HSE06 predicts that Zr substituting for Sc (16-fold site) in Sc3Pt7Si4 (space group P-1) (1 in 6) has a substitution energy of 0.53 eV. LDA gives Br at the S position (next to 2 Mo and 1 Ta) in Ta₂NbMoS₈ (tantalum niobium molybdenum sulfide) (space group Pmm2, #25) (1 in every 16 substituted) (remark: doubtful: it includes the strain energy of another functional's geometry) a substitution energy of -0.22 eV. SevenNet-0 (machine-learned potential) predicts that Re at the Ta position (3-fold site) in Ba₅Ta₄O₁₅ (barium tantalum oxide) (space group P3̄m1, #164) (1 in every 4 substituted) has a substitution energy of 5.31 eV. PBEsol predicts that Ta substituting for Ti (site 1 of 2) in Ti3Rh (space group Cmcm) (1 in 24) has a substitution energy of 0.22 eV. GAM predicts that Na substituting for Y in YVO4 (space group C2/c) (1 in 4) (remark: doubtful: it includes the strain energy of another functional's geometry) has a substitution energy of 8.26 eV. LDA gives Br at the P position in Y₆SbP₂Se₃ (space group P1̄, #2) (1 in every 6 substituted) (remark: doubtful: it includes the strain energy of another functional's geometry) a substitution energy of 0.85 eV. PBEsol predicts that Rb at the Sr position in strontium tin oxide (space group Imma, #74) (1 in every 6 substituted) has a substitution energy of 4.93 eV. HSE06 gives F substituting for O (site 7 of 7) in La2Zr2GeO9 (space group C2/m) (1 in 18) (remark: doubtful: it includes the strain energy of another functional's geometry) a substitution energy of 1.30 eV. r2SCAN predicts that Cl at the S position (site 1 of 4) in W₃SnS₄Se₄ (space group Pm, #6) (1 in every 8 substituted) (remark: doubtful: it includes the strain energy of another functional's geometry) has a substitution energy of 0.98 eV. rMS-RPBEl predicts that Cu at the Au position in Ni₂AuIn intermetallic (space group P4/mmm, #123) (1 in every 8 substituted) has a substitution energy of 0.35 eV. r2SCAN+D3(BJ) gives Na at the Sb position (5-fold site) in Sb₂AsS₂ (space group C2/m, #12) (1 in every 12 substituted) a substitution energy of -0.71 eV. r2SCAN+rVV10 predicts that Cr at the Mo position (site 1 of 3) in Mo₃SnS₇Te (space group P3m1, #156) (1 in every 9 substituted) has a substitution energy of 1.15 eV.